baddeleyite-type HfO₂, Os at the Hf position, charge -3, spin 1/2, about C1 symmetry, nucleus: O with 2 Hf at 2.02 to 2.13 Å and 1 Os at 2.09 Å, 2.09 Å from the atom with the most spin by HSE06 (remark: this charge is never the stable one) => isotropic ¹⁷O hyperfine coupling a 2.39 MHz, axial ¹⁷O hyperfine coupling b (A∥ = a + 2b) -1.15 MHz, quadrupole coupling eQVzz/h of ¹⁷O -2.57 MHz, field-gradient asymmetry η 0.35, net spin on the atom (in its Voronoi cell) 0.011 electrons, net p spin on the atom (in its PAW sphere) 0.001 electrons
monoclinic ZrO2 (P21/c), Ge on Zr's site next to interstitial O, charge +1, spin 1/2, about C1 symmetry, nucleus: O with 3 Zr at 2.05 to 2.15 Å, 2.98 Å from the atom with the most spin by r²SCAN on HSE06 geometries (remark: in a test radical the isotropic part was over 25% off the all-electron value) => isotropic ¹⁷O hyperfine coupling a -10.0 MHz, axial ¹⁷O hyperfine coupling b (A∥ = a + 2b) -8.14 MHz
sapphire (Al₂O₃), Ru at the Al position, charge +1, spin 1, about C1 symmetry, nucleus: O with 3 Al at 1.88 to 2.05 Å and 1 Ru at 1.99 Å, 1.99 Å from the atom with the most spin by PBEsol on HSE06 geometries => isotropic ¹⁷O hyperfine coupling a -1.15 MHz, axial ¹⁷O hyperfine coupling b (A∥ = a + 2b) -3.88 MHz, quadrupole coupling eQVzz/h of ¹⁷O 3.32 MHz, net spin on the atom (in its Voronoi cell) 0.041 electrons
Hf1 O4 Zr1 (Pc, No. 7), Cr at the Hf position, polar orthorhombic phase, Hf and Zr in alternate (001) planes, charge -1, spin 3/2, about C1 symmetry, nucleus: O with 1 Cr at 1.94 Å and 2 Zr at 2.02 to 2.17 Å, 1.94 Å from the atom with the most spin by r²SCAN on HSE06 geometries (remark: in a test radical the isotropic part was over 25% off the all-electron value) => isotropic ¹⁷O hyperfine coupling a 0.32 MHz, axial ¹⁷O hyperfine coupling b (A∥ = a + 2b) 1.80 MHz